Calculated properties

With r2SCAN, we obtain for Eu2PF2 (P-3m1) (remark: the magnetic order is undecided) a largest site-resolved magnetic moment of 6.45 μ_B, a spontaneous magnetization of 1.53 T, a modulus of the electron spin polarization P(E_F) of 100 % and an energy advantage of parallel spin alignment over the best alternative arrangement of 0.0 meV per magnetic atom.
With PBE, we obtain for EuBrCl (Pnma) a largest site-resolved magnetic moment of 6.87 μ_B, a spontaneous magnetization of 0.99 T and an energy advantage of parallel spin alignment over the best alternative arrangement of 2 meV per magnetic atom.